Compound & Space group & System & Method & Remark & Result \\
\hline
the aqueous cleavage of the Si-Si bond of Si(OH)3-SiH(SiH3)2 (a cluster model of silicon) by HF2⁻ & - & 3 further explicit waters, etchant at 1 mol/L, associative path & PBE0-D3(BJ)/SMD//B3LYP-D4 & this method missed its lab check & free energy of the pre-reaction complex with respect to the isolated reactants at 25 °C 5.6 kJ mol⁻¹; relative Gibbs energy of TS1 (Si-F formation, 25 °C, separated reactants taken as zero) 50.5 kJ mol⁻¹; relative Gibbs energy of intermediate 1 (adduct, 25 °C, separated reactants = 0) 28.2 kJ mol⁻¹; free energy of the second transition state (Si–Si bond breaking) with respect to the isolated reactants at 25 °C 48.6 kJ mol⁻¹; ΔG of the second intermediate vs. separated reactants (bond broken, new group bound to the center, 25 °C) 6.9 kJ mol⁻¹; TS3 free energy referenced to the free reactants (H transfer, 25 °C) 19.3 kJ mol⁻¹ \\
single-layer MoS2 & - & one impact of a neutral 25 eV Ne atom, incidence along the surface normal, impact parameters of 1.44 Å and 1.89 Å with respect to two first-layer S atoms, surface temperature 0 K, depth counted downward from the top host atom & r2SCAN molecular dynamics & one trajectory, not a mean & slab KE at t = 24.5 fs 3.51 eV; slab KE at t = 31.2 fs 3.54 eV; slab KE at t = 49.7 fs 7.97 eV; slab KE at t = 95 fs 6.04 eV; slab KE at t = 144.7 fs 11.89 eV; slab KE at t = 169.7 fs 10.29 eV \\
amorphous In-Zn oxide (In:Zn = 1:2) & - & O atom (bonded to 2 In and 2 Zn; 3.58 Å from the defect) at an O vacancy holding one H (charge +1; as H on metal; the missing O was bonded to 1 In and 3 Zn; nearest metals Zn at 1.9 Å, Zn at 2.0 Å, In at 2.3 Å, Zn at 2.6 Å and Zn at 3.4 Å) & r²SCAN & such values missed their lab check; a learned potential made the glass & electric quadrupole coupling constant C_Q of the O-17 nucleus -3.77 MHz; quadrupole asymmetry parameter η 0.57 \\
Ni(dmap)2 → SiH2Cl2 thermal ALD cycle for NiSi on (010) NiSi terminated by both Ni and Si (axes b < a < c) & - & doses: 10 Pa for 2 s then 100 Pa for 10 s, with 5 s purges, dmap: 1-dimethylamino-2-propoxide & a mean-field microkinetic model on rev-vdW-DF2 (worse than guessing on published processes) & this model missed its lab check; growth from the precursor alone may be false; the precursor already loosens a ligand as it lands; the model has no sink for the precursor's carbon, so any that stays limits growth; saturation is unsure, as dense layers rebuild the surface; by-products leave only because the model's crowding weakens their binding; unlimited, CVD-like growth from an endless supply of gas, off the film's composition, with solid C favoured & net number of Ni atoms deposited per unit area per cycle at 400 °C 1100 atoms/nm²; net number of Si atoms deposited per unit area per cycle at 400 °C 58 atoms/nm² \\
amorphous ternary oxide containing gallium and zinc in a mole ratio of 1 to 2 & - & Zn atom (bonded to 4 O; 3.61 Å from the defect) (the lower in coupling of 2 such) at an O vacancy holding two H (charge 0; as two H on metals; the missing O was bonded to 2 Ga and 1 Zn; nearest metals Zn at 1.7 Å, Ga at 2.3 Å, Ga at 2.3 Å, Zn at 3.4 Å and Ga at 3.4 Å) & HSE06 on r2SCAN geometries & such values missed their lab check; a learned potential made the glass & C_Q (e²qQ/h) of ⁶⁷Zn -16.0 MHz \\
diamond cubic Si & Fd-3m, #227 & Te_Si-O_i pair, total spin moment of 0 μB in the +2 charge state and 1 μB in the +1 charge state & HISS & such values missed their lab check & vertical emission energy for radiative electron capture at charge state +2 0.34 eV; vertical photoionization energy for electron emission from charge state +1 0.41 eV; vertical luminescence energy for valence-band hole capture, initial defect charge +1 1.01 eV; Franck-Condon photoionization energy for hole release from charge +2 1.09 eV \\
gaseous PO2Br & - & name: bromodioxophosphorus & binary-encounter-Bethe (BEB) theory on G0W0 levels//ωB97X-D3(BJ) & not checked against measurements & electron energy at the ionization cross section maximum 82 eV \\
hydroxylated bixbyite Y2O3(111), with 3.1 bridging OH per nm² & - & C atom (in C5H7O2; bonded to H and 2 C) of reacted acetylacetone (enol) (split into C5H7O2 (on Y) and H (on O)), coverage 0.52 per nm² & r2SCAN ΔSCF on r2SCAN+rVV10 geometries & its lab check passed, but had no case like this; other products may be lower & EB(C 1s) (adsorbate-free surface E_vac = 0, calibrated to one experimental line) 288.59 eV \\
cleavage of the SiHF-Si back bond (the Si-Si bond) by water with NH3 as helper on an edge of a ten-atom Si cluster capped with H, representing a Si(100) face, in aqueous solution & - & plus 3 explicit H2O, etchant conc. 1 M, proceeding associatively & ωB97M-V/SMD//B3LYP-D4 & this method missed its lab check & Gibbs free energy barrier at 25 °C (largest rise from the reactants or any preceding minimum) 26.6 kJ mol⁻¹; log10(k_Eyring/s⁻¹) per bond at 25 °C with 1 mol/L etchant 8.1; log10 of the dilute-limit bimolecular TST rate constant per bond in M⁻¹ s⁻¹ at 25 °C 8.1 \\
the gas-phase dissociative ionization e⁻ + PH2(NMe2) → PH2 + NMe2⁺ (rearranged) + 2 e⁻ & - & - & r2SCAN-D4//ωB97X-D3(BJ) & not checked against measurements & thermodynamic threshold energy at 0 K 8.46 eV \\
4H-SiC & P63mc, #186 & Mg_Si-O_i pair, 4H polytype, charge -1, spin 1/2, on the quasi-cubic site of Si, about Cs symmetry, nucleus: O with 1 C at 1.35 Å, 1 Si at 1.63 Å and 1 Mg at 1.94 Å, part of the defect, 1.35 Å from the atom with the most spin & HSE & - & a_iso(¹⁷O) -24.8 MHz; axial component of the ¹⁷O hyperfine tensor, (A∥ − A_iso)/2 -16.7 MHz; ¹⁷O NQCC -7.80 MHz; η 0.89; N↑ − N↓ in the atom's Voronoi cell 0.093 electrons; s contribution to the site's PAW-sphere spin magnetisation 0.003 electrons \\
hydroxylated α-Al2O3(0001) substrate with 5.1 × 10¹⁴ terminal and 5.1 × 10¹⁴ bridging OH groups per cm² & - & surface O atom (bonded to 2 H and Al; donating an H bond to O; 0.1 Å below the adsorbate-free surface's top heavy atom) beside intact adsorbed aniline, surface concentration Γ = 0.73 nm⁻² & r2SCAN ΔSCF on r2SCAN+rVV10 geometries & at best metastable, as a reacted form is lower; a bond of the surface opens & EB(O 1s) (adsorbate-free surface E_vac = 0, calibrated to one experimental line) 539.40 eV; binding energy offset of the oxygen 1s photoemission peak from the substrate's own peak 2.88 eV; initial-state part of BE(O 1s) − BE(substrate O 1s) 1.82 eV; final-state component of the O 1s CLS (referenced to the substrate line) 1.06 eV \\
gas-phase dissociative electron attachment e⁻ + MoCpMe2 → MoMe2 + Cp⁻ & - & - & CCSD(T)//ωB97X-D3(BJ) & not checked against measurements; a ground state's spin is unsure & thermodynamic threshold energy at 0 K 1.66 eV \\
antipolar Pbca ZrO2:Al (Al on 6.25% of cation sites, compensating O vacancies on 1.56% of O sites), adjacent cation planes normal to c of the polar phase filled with dopant in turn & - & variable-cell relaxation to zero stress, Zr30Al2O63 supercell & GGA-PBEsol & not checked against measurements & pseudocubic lattice parameter, shortest axis 5.009 Å; intermediate pseudo-cubic cell parameter 5.055 Å; longest pseudocubic lattice parameter 5.217 Å \\
bare tetragonal SrTiO3(001), TiO2-ended & - & ordered monolayer of the thiol C12H26S (R-SH → RS* + H*, R = dodecyl, H* on a surface anion), 4.95 molecules per nm², 3 per cell & rev-vdW-DF2 & protons moved, so the layer isn't quite the equation's product & number of gauche defects in the tails 0 per cell; average number of bonds to the surface 1 per molecule; bond length ⟨r(S_mol–Ti_surf)⟩ 2.45 Å \\
wet-etch step in which aqueous HF2⁻ breaks the In-N bond of the InN cluster model In(OH)2(H2O)-NHIn(OH)2(H2O) & - & 3 additional explicit water molecules, 1 M etchant, pathway in which the metal first binds the incoming group & ωB97M-V/SMD//B3LYP-D4 & this method missed its lab check; includes the metal's uptake of water; the metal may hold too few waters; forms with a further bridge, which can be much lower, were left out & G(product complex) − G(separated reactants) at 25 °C -74.2 kJ mol⁻¹ \\
a shorted capacitor of wurtzite Al0.67Sc0.33N (0001) between Mo(110) electrodes & - & 8 cation planes thick, ordered alloy with zigzag chains of the rarer cation, bcc Mo strained to fit the film, abrupt single-domain model, with Al in place of all the outermost cations at its top interface, polarized away from the top interface, planes counted from the interface that the polarization points away from & r2SCAN+rVV10 & not checked against measurements & layer-projected DOS at the Fermi energy, cation layer 7 0.011 per eV per cation; layer-projected DOS at the Fermi energy, cation layer 8 0.052 per eV per cation \\
amorphous ternary oxide containing indium and gallium in a mole ratio of 2 to 1 & - & In atom (bonded to 6 O; to 7 O without the defect; 2.36 Å from the defect) at an O vacancy (charge 0; the missing O was bonded to 1 In and 2 Ga; nearest metals Ga at 1.7 Å, Ga at 2.0 Å, In at 2.4 Å, In at 2.9 Å and Ga at 3.7 Å) & HSE06 on r2SCAN geometries & such values missed their lab check, which had only other elements; a learned potential made the glass; it may ionize in a larger cell & C_Q (e²qQ/h) of ¹¹⁵In -185 MHz \\
SiO2 on Si0.75Ge0.25(001) pseudomorphic to Si & - & Si atom (bonded to 4 Si at 2.34 to 2.63 Å; 2.1 Å from the defect's centre; 3.5 Å into the Si0.75Ge0.25 from the interface) at a Ge vacancy (charge 0; 2.1 Å into the Si0.75Ge0.25 from the interface) in a stack & r2SCAN ΔSCF on HSE06 geometries & atoms' shifts narrowly missed their lab check; one small model of the interface; the alloy is an ordered stand-in; the frozen core made Si's shifts 12% too large in test molecules & Si 2p core-level shift (CLS) from the mean binding energy inside the Si0.75Ge0.25 in the absence of the defect -0.45 eV \\
hydroxylated m-HfO2(-111) with 2.3 terminal and 2.3 bridging OH groups per nm² & - & band of the bend of OH bonded to Hf (one mode per cell) at the reacting site before the step O-H* + Si(nPr)Cl3 → O-Si(nPr)Cl2* + HCl, computational cell 1.3 nm² in area & r2SCAN+rVV10 & - & band composition (share of the assigned motion) 79 % \\
bare Ru(0001) & - & band of the C-H stretch of CH bonded to two C and Ru (the higher in wavenumber of 2 such; 5 modes per cell) at the reacting site after the step RuCp2 → Ru(C5H5)* + C5H5*, 1.0 nm² cell & GGA-PBEsol & not checked against measurements; the product may have lower forms & infrared band strength per cell for out-of-plane polarisation 1.2 km/mol \\
a-InGaZnO (In:Ga:Zn = 2:1:1) & - & O atom (bonded to 3 In and 1 Ga; 3.62 Å from the defect) at an O vacancy with one H 2.1 Å away (charge -1; as H on metal; the missing O was bonded to 2 In and 1 Ga; the metals nearest to the vacant site are Ga at 1.5 Å, In at 1.7 Å, In at 2.3 Å, Ga at 3.8 Å and In at 3.9 Å) & HSE06 on r2SCAN geometries & such values missed their lab check; a learned potential made the glass; metals trap two of the electrons, and in HSE06 such forms are almost never as stable as charge +1 & electric quadrupole coupling constant C_Q of the O-17 nucleus 3.09 MHz \\
amorphous ternary oxide containing indium and zinc in a mole ratio of 1 to 5 & - & O atom (bonded to 4 Zn; 2.89 Å from the defect) at an O vacancy with one H 3.5 Å away (charge -1; as H on metal; the missing O was bonded to 1 In and 3 Zn; the metals nearest to the vacant site are In at 1.6 Å, Zn at 1.9 Å, Zn at 2.6 Å, Zn at 2.6 Å and Zn at 3.0 Å) & LAK on r2SCAN geometries & such values missed their lab check; a learned potential made the glass; metals trap two of the electrons, and in HSE06 such forms are almost never as stable as charge +1; includes a lasting rearrangement of the glass & electric quadrupole coupling constant C_Q of the O-17 nucleus -2.19 MHz \\
interstitial Zn in amorphous Si2N2O & - & q = +2 e, Fermi level in mid-gap, arithmetic mean over the global-minimum sites of the cells & DD-PBE0 on r2SCAN geometries & not checked against measurements; a learned potential made the glass; the guest binds to a flaw of the glass in some cells & solution energy relative to a free zinc atom 0.69 eV \\